crystal  case  theory  remark  apparent barrier (transition state vs. separated reactants) [eV]  activation energy Ea referenced to the adsorbed state [eV]
a-SiO2 (4.1 OH/nm²)  reaction O-[C3H9Si]* + Ru(EtCp)(dmpd) → O-Ru(EtCp)* + [C3H9Si]dmpd (Ru(EtCp)(dmpd) = (2,4-dimethylpentadienyl)(ethylcyclopentadienyl)ruthenium) at a full inhibitor layer of (dimethylamino)trimethylsilane (bound by SiMe3(NMe2) + H* → SiC3H9* + C2H7N; 2.8 per nm²), less one molecule per cell,, 1.45 nm² cell  ωB97M-V//r2SCAN+rVV10  not checked against measurements; a higher saddle may lie on the way; from a constrained structure, not a true saddle; one patch of a glass that a learned potential made; the slab has a lower form  1.94  2.85